First-principles data

We ran r²SCAN+rVV10 on the band of the symmetric O-C stretch of CH bonded to two O (one mode per cell) at the reacting site after the step O-Ru(C5H5)* + HCOOH → O-Ru(O2CH)* + CpH (earlier: RuCp2 binds at O-H and loses Cp as CpH) on α-cristobalite SiO2(101) with 4.9 single silanols per nm² (1.6 nm² cell) (remark: not checked against measurements; the product may have lower forms) and found that its per-cell infrared absorption intensity for light polarized normal to the surface is 14 km/mol.